Calculated properties

| Crystal | Space group | Case | Functional | Remark | Calculated band gap [eV] |
|---|---|---|---|---|---|
| Zr2AuAg | Pmmm | in the Zr2AuZn lattice | OFR2 | - | 0.00 |
| Y4Ge2Br3Cl | Cm | - | rVV10 | doubtful: the gap is so narrow that the bands may be crossed or inverted | 0.07 |
| Ba3Mg3SbAs2H3 | R3 | - | HSE06 | - | 2.37 |
| Mo4AuC2As | P-6m2 | - | PBEsol | - | 0.00 |
| CdHg2ZnS4 | Cm | -0.5% uniaxial deformation along [100] | evGW@r2SCAN | - | 1.39 |
| CaY2TiO6 | R3 | - | GW (G0W0 from HSE06) | - | 6.25 |
| CsKPb2O3 | C2 | - | PBEsol+D3 | - | 1.60 |
| Na2HfAs2 | P-3m1 | - | TPSS | - | 0.00 |
| W2Mo2S7Se | P3m1 | biaxial ε_∥ = +1.5%, (0001) plane | HSE06+D3(BJ) | - | 0.82 |
| Cu2ThSb2 | P-3m1 | in the Na2ThSb2 lattice | HSE06 | - | 0.65 |
| BTe | R-3m | - | r2SCAN+rVV10 | - | 1.55 |
| Cs2KMoBrF5 | I4mm | biaxial ε_∥ = -1.5%, (001) plane | r²SCAN | - | 2.68 |
| potassium sulphite | P-3m1 | - | GW (G0W0 from HSE06) | - | 8.31 |
| Lu3GaC | Pm-3m | - | HSE03 | - | 0.00 |
| In5Ga2As3Bi4 | R3m | in the In5Ga2As3Sb4 lattice | r²SCAN | - | 0.00 |
| LaBiAl2O6 | R3 | biaxial ε_∥ = +3%, (0001) plane | r2SCAN+D4 | - | 3.75 |